lanthanum copper oxide (LaCuO$_3$) in Ama2, #40 was studied in r²SCAN, where its energy separation between the two highest valence bands equals 0.00 eV.
Ag4Zn2Al5 in C2/m was studied in r²SCAN, where its C46 equals -3.6 GPa.